| formula | space group | case | theory | result |
|---|---|---|---|---|
| cubic CoFe2Si (cobalt iron silicide) | Fm-3m, #225 | - | PBEsol+SOC | density of states within about 0.2 eV of the Fermi energy 1.171 states/eV per atom; largest local magnetic moment (spin contribution) 1.661 μB; largest orbital moment magnitude on any atom 0.075 μB |
| Sr2CuF6 | Cmce | +1% uniaxial strain along [100] | PBEsol+U | net spin moment 0.11 μB per atom |